A neutral Sn monovacancy (VSn) in Sn2In3RhSr3 [P31m] (27 atoms per supercell, pure elements as reference) was studied in GGA-PBEsol, where its energy of formation equals 1.0 eV.
A neutral Sb monovacancy (VSb) in CuRb2Cs3Sb2 [R-3m] (32 atoms per supercell, pure elements as reference) was studied in HSE (remark: doubtful: it includes the strain energy of another functional's geometry), where its energy of formation equals 3.7 eV.
A neutral Rb vacancy in RbLaS2 [R-3m] (28-atom cell, from the pure elements) was studied in PET-OMat-S (machine-learned potential), where its energy of formation equals 2.9 eV.
Within r²SCAN, a neutral O interstitial (O_i) in Cr5V3 [P4/mmm] (32-site supercell, μ_Cr at the Cr-rich limit) is found to have an energy of formation of -1.3 eV.
A neutral As monovacancy (VAs) in Pd2LaCaAs2 [P-3m1] (24 atoms per supercell, pure elements as reference) was studied in optB88-vdW (remark: doubtful: it includes the strain energy of another functional's geometry), where its energy of formation equals 2.6 eV.
Within MACE-MPA-0+D3(BJ) (machine-learned potential), a neutral In monovacancy (VIn) (site 2 of 3) in ordered In0.375Ga0.625P0.875As0.125 [Cm] (32 atoms per supercell, pure elements as reference) is found to have an energy of formation of 2.7 eV.
Within HSE, a neutral Zn monovacancy (VZn) (site 1 of 2) in GaZn2Ru4Ge [P4/mmm] (32 atoms per supercell, pure elements as reference) (remark: doubtful: it includes the strain energy of another functional's geometry) is found to have an energy of formation of 2.5 eV.
Within OFR2, a neutral Mg-on-La antisite (next to 12 La) in MgLa7 [Fm-3m] (32-atom cell, Mg-rich) (remark: doubtful: it includes the strain energy of another functional's geometry) is found to have an energy of formation of 0.0 eV.
A neutral Se vacancy (site 3 of 4) in SnGeSe4 [Pc] (36-atom cell, from the pure elements) was studied in r2SCAN+D3(BJ) (remark: doubtful: it includes the strain energy of another functional's geometry), where its energy of formation equals 1.4 eV.
A neutral Zn vacancy (site 2 of 2) in ZnMoO4 [C2/m] (24-atom cell, from the pure elements) was studied in r²SCAN, where its energy of formation equals 5.6 eV.
A neutral Sc monovacancy (VSc) (site 3 of 5) in ordered Sc3Ga0.25Al0.75 [P4/mmm] (32 atoms per supercell, pure elements as reference) was studied in r²SCAN, where its energy of formation equals 1.5 eV.
A neutral As monovacancy (VAs) (site 2 of 2) in Ga6P2As3Sb [Pmm2] (24 atoms per supercell, pure elements as reference) was studied in r2SCAN+SOC (remark: doubtful: it includes the strain energy of another functional's geometry), where its energy of formation equals 3.4 eV.
Within GGA-PBEsol, a neutral Al-on-Mn antisite in Mn2AgAl3 [P4/mmm] (24-atom cell, from the pure elements) is found to have an energy of formation of 0.7 eV.
A neutral B interstitial (B_i) in CoFe6Ge [R-3m] (32 atoms per supercell, pure elements as reference) was studied in PET-OMat-S (machine-learned potential), where its energy of formation equals 0.9 eV.
Within GGA-PBEsol, a neutral Cu vacancy in Sr3Au4Cu2 [C2/m] (27-atom cell, from the pure elements) is found to have an energy of formation of 0.1 eV.
A neutral Na interstitial in Na2Ga2GeS6 [Fdd2] (44-atom cell, from the pure elements) was studied in HSE, where its energy of formation equals 0.1 eV.
A neutral Ga vacancy in MnGa2SbO8 [Cmmm] (24-atom cell, from the pure elements) was studied in r²SCAN, where its energy of formation equals 10.4 eV.
A neutral O monovacancy (VO) (next to 4 La) in LuY2La3O9 [P3m1] (45 atoms per supercell, pure elements as reference) was studied in r²SCAN, where its energy of formation equals 6.8 eV.
A neutral Cu interstitial (Cu_i) in Sn2CdPbSe4 [P-1] (32 atoms per supercell, pure elements as reference) was studied in GGA-PBEsol, where its energy of formation equals 1.2 eV.
Within PET-OMAD-S (machine-learned potential), a neutral As-on-P antisite defect (AsP) (site 2 of 2) in La6As2P3S [C2/m] (36 atoms per supercell, pure elements as reference) is found to have an energy of formation of 0.1 eV.
A neutral Ni monovacancy (VNi) in Al2Ni3Ca [P6/mmm] (36 atoms per supercell, pure elements as reference) was studied in HSE (remark: doubtful: it includes the strain energy of another functional's geometry), where its energy of formation equals 1.6 eV.
A neutral Se-on-Sn antisite defect (SeSn) in Pt2SnS4Se2 [P3m1] (36 atoms per supercell, pure elements as reference) was studied in GGA-PBEsol (remark: doubtful: it includes the strain energy of another functional's geometry), where its energy of formation equals 1.6 eV.
Within GGA-PBEsol, a neutral Mn-on-Sr antisite in Sr2MnS2F2 [P-4m2] (28-atom cell, from the pure elements) is found to have an energy of formation of 5.2 eV.
A neutral H interstitial (H_i) in CoVSi [R-3m] (24 atoms per supercell, pure elements as reference) was studied in r2SCAN+rVV10, where its energy of formation equals 0.1 eV.
A neutral O monovacancy (VO) (site 3 of 4) in ordered Mg0.875Zn0.125O [P4/mmm] (32 atoms per supercell, pure elements as reference) was studied in GGA-PBEsol, where its energy of formation equals 5.6 eV.
Within PET-OMat-S+D3(BJ) (machine-learned potential), a neutral Se monovacancy (VSe) (site 2 of 7) in ordered HfS0.25Se1.75 [P3m1] (36 atoms per supercell, pure elements as reference) is found to have an energy of formation of 3.4 eV.
A neutral H interstitial (H_i) in WV3 [Fm-3m] (32-site supercell, μ_W at the W-rich limit) was studied in HSE (remark: doubtful: it includes the strain energy of another functional's geometry), where its energy of formation equals -0.5 eV.
A neutral Nb vacancy in Ta2NbO6 [P42/mnm] (36-atom cell, from the pure elements) was studied in PET-OMat-S (machine-learned potential), where its energy of formation equals 0.2 eV.
Within r²SCAN, a neutral Hf vacancy in MnHfAs2 [P-3m1] (32-atom cell, from the pure elements) is found to have an energy of formation of 2.5 eV.
A neutral N interstitial (N_i) in Ni7Ta [P-6m2] (24-site supercell, μ_Ta at the Ta-rich limit) was studied in PET-OMAD-S (machine-learned potential), where its energy of formation equals 0.0 eV.
Within r2SCAN+D3(BJ)-ATM, a neutral Se monovacancy (VSe) (site 3 of 3) in TiZr2Se6 [P-3m1] (36 atoms per supercell, pure elements as reference) is found to have an energy of formation of 3.8 eV.
Within GGA-PBEsol, a neutral Pt monovacancy (VPt) (next to 10 Fe and 2 Ni) in NiPt3Fe8 [Pmmm] (48 atoms per supercell, pure elements as reference) is found to have an energy of formation of 2.9 eV.